DFT results

Mg2Hg4S4TeSe [Cm] was studied in r²SCAN+rVV10, where its calculated band gap E_g equals 0.64 eV.
Mg₂LaSmCu₄ [P6̄m2] (superlattice with a 1 + 1 repeat) was studied in SevenNet-0 (machine-learned potential), where its mean atomic volume equals 20.0 Å3/atom.
ordered Mg₀.₅Zn₀.₅Pd₃Cu₂ [P3̄m1] (superlattice with a 1 + 1 repeat) was studied in r2SCAN, where its mean atomic volume equals 13.7 Å3/atom.
Within HISS, Ag₂ScAlO₄ [P2/c] (superlattice with a 2 + 2 repeat) is found to have a mean atomic volume of 12.3 Å3/atom.
Hf₂Sc₄CuAu [Pmmm] (superlattice with a 2 + 2 repeat) was studied in PBEsol, where its mean atomic volume equals 19.9 Å3/atom.
Within LDA, TaTiSi2 [P21/m] (4 + 4 superlattice) is found to have a calculated band gap E_g of 0.00 eV.
Within PBEsol, Nb₂PN [P6₃/mmc] is found to have a mean atomic volume of 13.1 Å3/atom.
Within BEEF-vdW, NaCuMnTeSe [P3m1] (superlattice with a 1 + 1 repeat) is found to have a net spin moment of 1.00 μB/atom.
VRh [P4/mmm] was studied in BLYP, where its D(E) averaged from about 0.4 eV below to about 0.4 eV above E_F equals 1.090 states/eV per atom.
Within AM05, V5Cr [Cmmm] is found to have a calculated band gap E_g of 0.00 eV.
Within LDA, ordered Na₂Si₀.₅Ge₀.₅O₃ [Cm] (superlattice with a 1 + 1 repeat) is found to have a transverse elastic wave velocity in the polycrystal of 3.206 km/s and an elastic-constant Debye temperature T_D of 456.3 K.
Within r2SCAN, ordered BaMg₂Zn₀.₅Cd₀.₅Au [P4mm] (superlattice with a 1 + 1 repeat) is found to have a D(E) averaged from about 0.4 eV below to about 0.4 eV above E_F of 0.616 states/eV per atom.
WCo [Pmma] was studied in PBEsol, where its ΔH_f equals 0.01 eV/atom.
CsLuTe₂ [R3̄m] was studied in PET-OMat-S+D3(BJ) (machine-learned potential), where its elastic tensor component C44 equals 21.54 GPa, its ν_H equals 0.251, its longitudinal wave speed c_L in a polycrystal equals 2.949 km/s, its transverse elastic wave velocity in the polycrystal equals 1.700 km/s and its elastic-constant Debye temperature T_D equals 168.5 K.
LaPtCuZn₂ [P4/nmm] was studied in PET-OMAD-S (machine-learned potential) (remark: doubtful: it relaxed to a cell whose proportions differ from the given one's by over 8%), where its Hill shear modulus equals 11.94 GPa, its E_Hill equals 34.32 GPa, its elastic tensor component C11 equals 98.17 GPa, its elastic tensor component C12 equals 84.87 GPa, its elastic tensor component C13 equals 83.50 GPa and its elastic tensor component C33 equals 116.1 GPa.
TiCo₂CuAl₂ [Amm2] was studied in PET-OMat-S (machine-learned potential), where its mean atomic volume equals 12.7 Å3/atom.